Crystal & Symmetry & System & Method & Remark & Result \\
\hline
hydrogenated amorphous silicon (a-Si:H) containing 10% hydrogen (H$_{12}$Si$_{108}$ supercell) & - & one NH3 molecule, static, min.-energy site, 1 cell, d(center–nearest atom) = 1.62 Å in pristine glass, min. contact d(N···Si) = 1.90 Å & r²SCAN+rVV10 & a learned potential made the glass; bonds of the glass change & maximum guest harmonic frequency in the frozen-host approximation 3410 1/cm; 2nd highest harmonic vibrational wavenumber of the guest in the rigid glass 3370 1/cm; guest harm. vib. freq. (3rd highest, glass fixed) 3300 1/cm; harmonic vibrational frequency of the guest's 4th highest mode with the glass atoms frozen 1580 1/cm; harmonic vibrational frequency of the guest's 5th highest mode with the glass atoms frozen 1560 1/cm; harmonic vibrational frequency of the guest's 6th highest mode with the glass atoms frozen 1340 1/cm \\
gaseous InH3(NH3) & - & name: amminetrihydridoindium & r²SCAN-D4//ωB97X-D3(BJ) & not checked against measurements & vertical ionization potential 9.34 eV; adiabatic ionization energy (AIE) with the cation as a loose complex of fragments 7.80 eV; AEA (anion consists of loosely bound fragments) 0.12 eV; VDE of the anionic complex of weakly interacting fragments 1.51 eV \\
CHFBr + I channel of gas-phase CHFBrI dissociation & - & - & B2GP-PLYP-D3(BJ)//ωB97X-D3(BJ) & not checked against measurements & BDE(0 K) 2.04 eV \\
gas-phase metathesis Si(CH$_{3}$)$_{3}$(N(CH$_{3}$)$_{2}$) + BH$_{3}$ → SiH(CH$_{3}$)$_{2}$(N(CH$_{3}$)$_{2}$) + BH$_{2}$CH$_{3}$ & - & - & PW6B95-D3(BJ)//ωB97X-D3(BJ) & not checked against measurements & H(products) − H(reactants) at 298 K -12.2 kJ/mol \\
4H-SiC(0001), with one H on each top Si atom & - & reaction Si-H* + SiMe3(NMe2) → Si-SiMe3* + HNMe2 (ligand exchange on a hydrogen-ended surface), surface supercell of 0.98 nm² & ωB97M-V//r²SCAN+rVV10 with a CCSD(T) cluster correction & not checked against measurements; on the hexagonally stacked one of this polytype's two terraces & activation barrier relative to the adsorbed state 2.79 eV; ΔE$_{TS}$ with reactants at infinite separation as reference 2.27 eV; reverse barrier height with respect to the products in their adsorbed state 1.90 eV; energetic span δE, max(E$_{j}$ − E$_{i}$) with state j after state i, desorption included 2.79 eV \\
ScCp3 adsorbed on Sc/Si-terminated ScSi(010) (axes c < a < b) & - & - & detailed balance with unit sticking on r²SCAN+rVV10//rev-vdW-DF2 & the same calculation in rev-vdW-DF2 missed its lab check on binding energies & log10 of the thermal desorption rate constant k$_{des}$ in s⁻¹ at 200 °C 0.6; log10 of the thermal desorption rate constant k$_{des}$ in s⁻¹ at 300 °C 3.5; log10 of the thermal desorption rate constant k$_{des}$ in s⁻¹ at 400 °C 5.5 \\
rock-salt Al$_{0.83}$Sc$_{0.17}$N doped with 8.33 at.% Gd (cation basis) & - & zero pressure, one Al$_{36}$Sc$_{8}$Gd$_{4}$N$_{48}$ SQS & r²SCAN+rVV10 & - & mean q$_{B}$(Al) 2.52 e; mean q$_{B}$(Sc) 1.89 e; mean q$_{B}$(Gd) 1.87 e; mean q$_{B}$(N) -2.36 e \\
bare Cu(111) slab & - & reaction TaCl5 → TaCl4* + Cl*, supercell area of 0.88 nm² & RPBE//r²SCAN+rVV10 & r2SCAN+rVV10 missed its lab check on barriers & activation energy from the adsorbed state 0.21 eV; ΔE‡ relative to the separated reactants 1.13 eV \\
hydroxylated (0001) face of hexagonal-phase La$_{2}$O$_{3}$ in a rearranged configuration with OH, after adsorbing 3.3 molecules of HF per square nanometer & - & removal of one surface atom as H2O(g), cell area 1.20 nm² & HSE06//r²SCAN+rVV10 & not checked against measurements; a rebuilt layer, which a real surface needn't reach; an upper bound & minimum removal energy over the sites sampled, any ligands coming from the surface 1.03 eV \\
reaction Me-amd* → CH3NC(CH3)NCH2* + H* on Al/Rh-terminated RhAl(110) & - & Me-amd: N,N'-dimethylacetamidinate & harmonic transition-state theory on RPBE//rev-vdW-DF2 & - & lg(k$_{fwd}$/s⁻¹) at 200 °C 4.2; lg(k$_{fwd}$/s⁻¹) at 300 °C 5.6; lg(k$_{fwd}$/s⁻¹) at 400 °C 6.7; log10(k$_{rev}$/s⁻¹) at 300 °C, per site at unit coverages 6.0 \\
monoclinic ZrO2 & P21/c & vacancy of O, charge -1, spin 1/2, on the O site with 4 Zr at a mean 2.21 Å, about C1 symmetry, nucleus: Zr with 6 O at 2.10 to 2.29 Å, with the most spin & DD-PBE0 on HSE06 geometries & hardly checked against measurements for such a metal; the orbital term is left out, and may be large; the isotropic part lacks core polarization & ⁹¹Zr anisotropic hyperfine coupling constant b (A∥ = a + 2b) -8.45 MHz \\
aluminium arsenide & - & P$_\text{As}$, neutral, defect concentration 1 × 10²⁰ cm⁻³ & r²SCAN + T-matrix and Boltzmann transport & this method missed its lab check & mean phonon scattering rate at 0.5 THz due solely to defect-induced IFC changes 0.00019 ns⁻¹; mean phonon scattering rate at 1 THz due solely to defect-induced IFC changes 0.0034 ns⁻¹; mean phonon scattering rate at 1.5 THz due solely to defect-induced IFC changes 0.026 ns⁻¹; mean phonon scattering rate at 2 THz due solely to defect-induced IFC changes 0.14 ns⁻¹; mean phonon scattering rate at 3 THz due solely to defect-induced IFC changes 2.6 ns⁻¹; mean phonon scattering rate at 4 THz due solely to defect-induced IFC changes 3.9 ns⁻¹ \\
Cl-covered Si(001)-2×1 with rebonded SB steps & - & reaction H2(g) + Cl* → H* + HCl(g) (exchange with a surface group; the two bonds swap partners) at a surface Si atom that is rebonded to a step, 4.73 nm² cell & RPBE//r²SCAN+rVV10 & not checked against measurements; includes a rearrangement after desorption & energetic span δE, max(E$_{j}$ − E$_{i}$) with state j after state i, desorption included 2.28 eV \\
dissociative attachment (e + SbH → Sb + H⁻, gas phase) & - & - & r²SCAN-D4//ωB97X-D3(BJ) & not checked against measurements & E$_{th}$ (thermochemical, 0 K) 1.85 eV \\
amorphous In-Zn-O with In:Zn = 1:3 & - & O atom (bonded to 1 In and 3 Zn at 1.95 to 2.22 Å), quenched structure 1, no defects & r²SCAN with semicore states & such values missed their lab check; a learned potential made the glass & ¹⁷O NMR quadrupolar coupling parameter C_Q 1.90 MHz \\
interstitial B at the (211) twin boundary in θ-CuAl2 & - & one solute atom per 0.74 nm² & RPBE & not checked against measurements & solute-induced change in the work of separation per solute atom in the Rice-Wang model, lowest-energy site on either fracture surface (negative = embrittling) 0.24 eV \\
Langmuir–Hinshelwood step RuOF$_{4}$* + AlH$_{2}$* → RuOF$_{3}$* + AlH$_{2}$F* on Ru(0001) & - & - & optB88-vdW//rev-vdW-DF2 & this method puts whole depositions too far uphill & surface reaction energy ΔE, each adsorbate in its own cell -2.23 eV \\
unsupported (110) slab of rutile TiO$_{2}$ (space group P42/mnm) containing 4 cation layers & - & 2×1 cell, with 1 × (O replaced by 2 F) on each face per 38 Å² cell & r²SCAN+rVV10 & not checked against measurements & average metal–oxygen bond distance for surface O bonded to 3 cations 1.97 Å; avg. Bader charge of surface O (CN = 3) -1.20 e \\
Mo(110) (clean surface) & - & Cl atom (in ClW; bonded to W) of reacted WCl5 (split into ClW (on Mo) and 4 × Cl (on Mo)), adsorption density 0.89 nm⁻² & PBEsol ΔSCF on r²SCAN+rVV10 geometries & not checked against measurements; other products may be lower; a charge-transfer final state, so the main line may lie higher & BE(Cl 2p3/2) + Φ(adsorbate-free surface) − BE(Cl 2p3/2, Cl bonded to H in HCl gas) -4.25 eV \\
amorphous InGaZnO4 of low density (5.24 g/cm³) & - & O atom (neighbours Zn at 2.04 Å (which has 4 O), Zn at 2.05 Å (4 O), Zn at 2.13 Å (4 O), In at 2.16 Å (5 O); 3.33 Å from the defect) at an O vacancy holding one H (charge +1; as H on metal; the missing O was bonded to 2 Ga and 1 Zn; nearest metals Ga at 1.9 Å, Zn at 2.7 Å, Ga at 3.1 Å, Zn at 3.2 Å and Ga at 3.3 Å) & r2SCAN meta-GGA & such values missed their lab check; a learned potential made the glass; the sign means little, as η is near 1 & ¹⁷O NMR quadrupolar coupling parameter C_Q -2.10 MHz; quadrupolar asymmetry 0.91 \\
the gas-phase dissociative ionization e⁻ + YCl2(OEt) → YCl(OEt)⁺ + Cl + 2 e⁻ & - & - & ωB97M-V//ωB97X-D3(BJ) & not checked against measurements & E$_{th}$ (thermochemical, 0 K) 11.24 eV \\
amorphous Al$_{2}$O$_{3}$ film on amorphous In$_{3}$GaZn$_{2}$O$_{8}$ & - & O atom (bonded to 1 Al at 1.74 Å, 1 Zn at 2.04 Å and 1 In at 2.12 Å; 2.7 Å from the defect's centre; 0.7 Å into the amorphous In3GaZn2O8 from the interface) at an O vacancy (charge +2; 2.8 Å into the amorphous In3GaZn2O8 from the interface) in a stack & HSE06 ΔSCF & atoms' shifts narrowly missed their lab check; one small model of the interface; includes a wider rearrangement of the stack; atoms move off their sites & XPS binding-energy shift of O 1s from the same atom's defect-free value -0.20 eV \\
elementary step SiHCl$_{2}$* + * → SiHCl* + Cl* on Rh(211) & - & - & optB88-vdW//rev-vdW-DF2 & the same calculation in rev-vdW-DF2 missed its lab check & E$_{TS}$ − E$_{IS}$, with the adsorbed reactant as initial state 0.01 eV \\
one H2 molecule on free-standing pristine monolayer InSe & - & - & HSE06-D3(BJ) on r²SCAN+rVV10 geometries & r2SCAN+rVV10 missed its lab check on the few such cases measured & E$_{ads}$ (physisorption, negative = bound) -0.068 eV; energy at the minimum within the aperture relative to the separated gas and sheet 0.48 eV \\
CaCu5-type SrCu5 & P6/mmm & (10-11) top surface, current along [-12-10], single crystal with fully diffuse surfaces & r²SCAN + a Boltzmann size-effect model & not checked against measurements; its bulk resistivity comes from a calculation that missed its lab check & thin-film resistivity at 295 K and 5 nm thickness 26.8 micro-ohm cm; thin-film resistivity at 295 K and 10 nm thickness 20.4 micro-ohm cm; thin-film resistivity at 295 K and 20 nm thickness 16.9 micro-ohm cm \\
hexagonal boron nitride & - & V$_\text{N}$–H$_\text{i}$, at the measured lattice, charge +1, spin 1/2, about Cs symmetry, nucleus: N with 3 B at 1.42 to 1.45 Å, 3.04 Å from the atom with the most spin, mean of 2 alike & HSE06 hybrid DFT & this charge is never the stable one & N$_{p}$↑ − N$_{p}$↓ in the atom's PAW sphere 0.010 electrons \\
β-Si3N4 & P63/m & N on Si's site, charge +2, spin 1/2, about Cs symmetry, nucleus: N with 3 Si at 1.72 to 1.76 Å, 2.77 Å from the atom with the most spin, mean of 2 alike & r²SCAN on HSE06 geometries & in a test radical the isotropic part was over 25% off the all-electron value & a$_{iso}$(¹⁴N) 8.34 MHz; dipolar hyperfine coupling T of ¹⁴N (A∥ = A$_{iso}$ + 2T) 4.23 MHz \\
tetragonal P42/nmc ZrO$_{2}$ co-doped with Nb on 3.12% of cation sites and N on 1.56% of anion sites & - & zero pressure, one Zr$_{31}$NbO$_{63}$N SQS & r²SCAN+rVV10 & - & N effective coordination number 2.5; mean bond length around N 2.016 Å \\
C15 LaOs2 & Fd-3m & r2SCAN structure & PBEsol + Boltzmann transport with a constant mean free path & the same calculation in r2SCAN missed its lab check & n$_{H}$(295 K) from the magnitude of the mean Hall coefficient 2.37 ×10²² cm⁻³; Hall mobility per nm of mean free path at 295 K 2.45 cm²/Vs \\
amorphous Ta$_{2}$O$_{5}$ with 4.7 OH/nm² & - & reaction O-H* + HfCp2Me2 → O-Hf(C5H5)2Me* + CH4 (HfCp2Me2 = bis(cyclopentadienyl)dimethylhafnium), supercell area of 1.27 nm² & r²SCAN+rVV10 & not checked against measurements; one patch of a glass that a learned potential made; the slab has a lower form & final-state energy with products adsorbed, relative to reactants at infinite separation -3.18 eV; E(separated products) − E(separated reactants) -2.94 eV; reaction energy for desorption of the gaseous product 0.24 eV \\
neutral Br atom interacting with a neutral Pb atom in vacuum & - & most stable electronic state found within the spin-unrestricted approach & scalar-relativistic CCSD(T) & unlike r2SCAN's & number of spin-up minus spin-down electrons with the atoms 0.7 Å apart 1 \\
monoclinic HfO$_{2}$ (P21/c) alloyed with Lu and Ta at 6.25% and 6.25% of the metal sites, respectively & - & zero pressure, one Hf$_{28}$Lu$_{2}$Ta$_{2}$O$_{64}$ SQS & HSE06 on r²SCAN+rVV10 geometries & not checked against measurements & energy relative to the polar orthorhombic Pca2_1 phase -64.5 meV per formula unit \\